Computed values

Task: estimate the PBE result for Cl_O in OsO₃ in Pm3̄m (1/24 substitution).
Answer: a-axis lattice constant 3.749 Å, mean dopant–neighbour distance over the 2 closest atoms 2.305 Å and per-atom volume change ΔV/V0 -0.697 %

Q: What does PBEsol give for Ga₄SnO₈ in C2/m?
A: The a-axis lattice constant is 12.16 Å, the cell parameter along the b axis is 3.104 Å and the c is 9.607 Å.

Q: What does r2SCAN give for ZrTi₂C₃ in P3̄m1?
A: The a-axis lattice constant is 3.162 Å and the c is 7.712 Å.

Q: What does r2SCAN give for Ga₅AlSb₆ in P3m1?
A: The a-axis lattice constant is 4.346 Å and the c is 21.24 Å.